## orthorhombic CaFeIrGe₂ in F222, I4̄m2-ordered
hybrid DFT (HSE06) results
mean density of states in a window of roughly ±0.4 eV centred on E_F: 0.311 states/eV per atom
DOS spin polarization near E_F: 17.17 %
maximum atom-resolved spin moment: 3.198 μB

## cubic Mo₄CoGaS₈ in F4̄3m
DFT (r2SCAN) results
mean density of states in a window of roughly ±0.4 eV centred on E_F: 0.329 states/eV per atom
DOS spin polarization near E_F: -70.43 %
maximum atom-resolved spin moment: 1.022 μB

## trigonal CuGeF₆ in P3̄
BEEF-vdW results
remark: doubtful: the average over energy may be far from the value at the Fermi level itself, and can even change the other way
mean density of states in a window of roughly ±0.4 eV centred on E_F: 0.336 states/eV per atom

## rhombohedral TiMoSi₆C₈ in R3m, 5 GPa
DFT-PBEsol results
mean density of states in a window of roughly ±0.4 eV centred on E_F: 0.147 states/eV per atom

## tetragonal WMo₄Al₃ in I4/mcm
DFT-PBEsol results
mean density of states in a window of roughly ±0.4 eV centred on E_F: 0.561 states/eV per atom

## monoclinic Tl₄Sb₃PS₄ in Cm
BEEF-vdW results
mean density of states in a window of roughly ±0.4 eV centred on E_F: 0.181 states/eV per atom

## orthorhombic CrAl₂ in Pnma, magnetic ordering: ferromagnetic
DFT (LDA) results
mean density of states in a window of roughly ±0.4 eV centred on E_F: 0.645 states/eV per atom
DOS spin polarization near E_F: 0.55 %
maximum atom-resolved spin moment: 1.429 μB

## trigonal Pd₂VMo₂Se₁₀ in P3̄m1
r2SCAN+rVV10 results
mean density of states in a window of roughly ±0.4 eV centred on E_F: 0.575 states/eV per atom
DOS spin polarization near E_F: 21.29 %
maximum atom-resolved spin moment: 1.528 μB

## trigonal Ba₃Nb₂TiO₉ in P3̄m1, 10 GPa
rMS-RPBEl results
mean density of states in a window of roughly ±0.4 eV centred on E_F: 0.219 states/eV per atom

## orthorhombic MnFe₅Ni₆ in Cmmm
DFT (r2SCAN) results
mean density of states in a window of roughly ±0.4 eV centred on E_F: 0.661 states/eV per atom
DOS spin polarization near E_F: -55.35 %
maximum atom-resolved spin moment: 3.581 μB

## Zr4PtIn2Ga in P4mm
DFT-PBEsol results
mean density of states in a window of roughly ±0.4 eV centred on E_F: 0.718 states/eV per atom
ΔE vs. I4/mmm order: -15.11 meV atom⁻¹

## Nb4CoPt3Al4 in Pm, -2.4% uniaxial strain along [010]
r2SCAN-L results
mean density of states in a window of roughly ±0.4 eV centred on E_F: 0.597 states/eV per atom